Relaxed structures from a DFT study of In on Cd's site at the I2 stacking fault on (0001) in CdSe (P63mc)

They can include metastable forms, forms that only their symmetry keeps from distorting, and reference structures, such as a clean host or a free molecule. Many lattices were held, and may come from another functional. Learned potentials proposed many of the starting structures, and made any amorphous part.

A periodic cell with the fault and a point defect at one site (95 Cd, 1 In and 96 Se atoms, charge +1), relaxed in r2SCAN:
192
Lattice="13.0401 -7.5287 0 0 15.0574 0 -2.1733 -1.2548 28.355" pbc="T T T"
Cd 6.527 -3.77 0.009
Cd 10.882 -3.724 0.025
In -0.001 -0.001 -0.002
Cd 4.375 -0.034 0.024
Cd 2.159 3.805 0.024
Cd 6.513 3.76 0.008
Cd 10.823 3.755 0.025
Cd 0 7.536 0.008
Cd 8.665 7.494 0.024
Cd 2.216 11.285 0.024
Se 0.002 0 2.618
Se 6.525 -3.764 2.665
Se 10.873 -3.753 2.672
Se 4.356 -0.007 2.671
Se 8.695 0.001 2.651
Se 2.172 3.775 2.671
Se 6.521 3.764 2.665
Se 10.858 3.763 2.671
Se 0.002 7.532 2.665
Se 4.349 7.529 2.651
Se 8.688 7.521 2.671
Se 2.187 11.292 2.672
Cd 10.831 -6.252 3.55
Cd 4.363 -2.515 3.579
Cd 8.688 -2.499 3.562
Cd 10.865 1.243 3.562
Cd 2.214 1.278 3.55
Cd 6.535 1.259 3.562
Cd 0.003 5.034 3.577
Cd 4.358 5.03 3.562
Cd 8.684 5.013 3.579
Cd 2.18 8.772 3.561
Cd 6.51 8.788 3.562
Cd 0.003 12.503 3.551
Se 10.876 -6.277 6.196
Se 4.349 -2.507 6.226
Se 8.695 -2.506 6.215
Se 2.165 1.252 6.196
Se 6.522 1.257 6.215
Se 10.868 1.256 6.215
Se 0.001 5.022 6.225
Se 4.348 5.022 6.215
Se 8.694 5.021 6.226
Se 2.175 8.785 6.214
Se 6.52 8.787 6.215
Se 0.001 12.56 6.197
Cd 6.525 -3.763 7.112
Cd 10.866 -3.766 7.1
Cd 0.001 0.002 7.117
Cd 4.345 0.007 7.1
Cd 8.695 0.003 7.111
Cd 2.177 3.763 7.1
Cd 6.518 3.765 7.112
Cd 10.872 3.766 7.1
Cd 0.002 7.535 7.111
Cd 4.348 7.531 7.11
Cd 8.696 7.536 7.1
Cd 2.17 11.295 7.099
Se 6.522 -3.761 9.766
Se 10.867 -3.765 9.756
Se 0.001 0.003 9.765
Se 4.345 0.006 9.755
Se 8.694 0.004 9.765
Se 2.175 3.764 9.755
Se 6.521 3.767 9.766
Se 10.871 3.768 9.756
Se 0.001 7.532 9.765
Se 4.348 7.532 9.764
Se 8.696 7.535 9.756
Se 2.171 11.298 9.755
Cd 10.866 -6.27 10.647
Cd 4.345 -2.505 10.635
Cd 8.697 -2.507 10.642
Cd 2.176 1.26 10.647
Cd 6.518 1.257 10.643
Cd 10.868 1.26 10.643
Cd 0.001 5.019 10.635
Cd 4.346 5.021 10.642
Cd 8.697 5.024 10.636
Cd 2.175 8.79 10.641
Cd 6.523 8.786 10.643
Cd 0.001 12.549 10.646
Se 10.868 -6.273 13.303
Se 4.347 -2.507 13.295
Se 8.696 -2.507 13.3
Se 2.174 1.257 13.303
Se 6.519 1.257 13.301
Se 10.867 1.258 13.301
Se 0 5.022 13.295
Se 4.346 5.021 13.3
Se 8.695 5.022 13.296
Se 2.174 8.787 13.3
Se 6.521 8.786 13.301
Se 0 12.552 13.302
Cd 8.694 -5.016 14.176
Cd 2.176 -1.254 14.176
Cd 6.521 -1.253 14.173
Cd 10.869 -1.252 14.176
Cd 0 2.515 14.176
Cd 4.348 2.512 14.18
Cd 8.693 2.513 14.173
Cd 2.173 6.277 14.173
Cd 6.521 6.275 14.173
Cd 10.866 6.275 14.181
Cd 0.001 10.041 14.176
Cd 4.348 10.042 14.176
Se 8.692 -5.02 16.84
Se 2.172 -1.257 16.839
Se 6.518 -1.256 16.837
Se 10.865 -1.256 16.839
Se -0.003 2.51 16.839
Se 4.345 2.509 16.843
Se 8.691 2.509 16.838
Se 2.171 6.273 16.837
Se 6.518 6.272 16.837
Se 10.864 6.273 16.844
Se -0.002 10.038 16.84
Se 4.344 10.038 16.84
Cd 6.519 -3.765 17.711
Cd 10.864 -3.765 17.715
Cd 0 0 17.71
Cd 4.344 -0.002 17.712
Cd 8.691 -0.001 17.71
Cd 2.17 3.764 17.712
Cd 6.519 3.764 17.715
Cd 10.864 3.761 17.712
Cd -0.001 7.528 17.711
Cd 4.344 7.527 17.71
Cd 8.688 7.528 17.711
Cd 2.171 11.292 17.716
Se 6.52 -3.765 20.381
Se 10.865 -3.767 20.386
Se 0.001 0 20.383
Se 4.345 -0.004 20.382
Se 8.69 0 20.381
Se 2.169 3.764 20.382
Se 6.52 3.764 20.386
Se 10.865 3.76 20.384
Se 0 7.529 20.381
Se 4.346 7.525 20.381
Se 8.689 7.529 20.383
Se 2.171 11.292 20.387
Cd 6.519 -1.257 21.25
Cd 10.865 -1.254 21.243
Cd 4.343 2.507 21.242
Cd 2.172 6.273 21.249
Cd 10.865 6.273 21.228
Cd 4.347 10.035 21.244
Cd 8.691 -5.02 21.253
Cd 2.173 -1.256 21.253
Cd -0.001 2.509 21.252
Cd 8.692 2.507 21.253
Cd 6.517 6.273 21.253
Cd -0.001 10.035 21.254
Se 8.689 -5.022 23.931
Se 2.172 -1.254 23.932
Se 6.518 -1.257 23.924
Se 10.865 -1.256 23.917
Se 0 2.507 23.932
Se 4.344 2.507 23.916
Se 8.694 2.506 23.932
Se 2.171 6.272 23.924
Se 6.517 6.275 23.932
Se 10.865 6.272 23.917
Se -0.005 10.035 23.933
Se 4.346 10.036 23.917
Cd 6.511 -3.764 24.795
Cd 10.864 -3.762 24.782
Cd -0.006 -0.004 24.761
Cd 4.351 0.003 24.795
Cd 8.693 -0.01 24.795
Cd 2.179 3.765 24.794
Cd 6.514 3.76 24.782
Cd 10.864 3.767 24.762
Cd -0.003 7.519 24.795
Cd 4.339 7.532 24.795
Cd 8.694 7.524 24.762
Cd 2.175 11.289 24.783
Se 6.528 -3.777 27.467
Se 10.867 -3.756 27.456
Se -0.034 -0.02 27.487
Se 4.332 -0.002 27.466
Se 8.698 0.012 27.466
Se 2.165 3.752 27.466
Se 6.512 3.759 27.455
Se 10.866 3.802 27.488
Se -0.006 7.541 27.467
Se 4.36 7.526 27.466
Se 8.727 7.508 27.487
Se 2.182 11.287 27.456
Cd 6.519 -1.256 28.343
Cd 2.173 6.273 28.343
